DFT results

| Compound | Symmetry | System | Method | Remark | CQ(⁶⁹Ga) [MHz] | Voronoi atomic spin population ρ [electrons] |
|---|---|---|---|---|---|---|
| wurtzite gallium(III) nitride | - | N–Mn complex (N_{i}–Mn_{Ga}), charge 0, spin 5/2, about C1 symmetry, nucleus: Ga with 4 N at 1.93 to 1.96 Å, 3.1 Å from the atom with the most spin | PBEsol on HSE06 geometries | a state with opposed spins is lower; not HSE06's ground state | 6.23 | 0.009 |
| beta-Ga2O3 | C2/m | Be on Ga's site next to F on O's site, charge +1, spin 1/2, on the Ga site with 4 O at a mean 1.84 Å and the O site with 3 Ga at a mean 1.91 Å, about C1 symmetry, nucleus: Ga with 4 O at 1.83 to 1.87 Å, 3.25 Å from the atom with the most spin | r2SCAN on HSE06 geometries | - | 20.1 | -0.003 |